YAl6 (#125), Y_Al[0] center (5-fold site), supercell of 28 atoms, under aluminum-rich conditions; SevenNet-0 (machine-learned potential); formation energy: 0.8 eV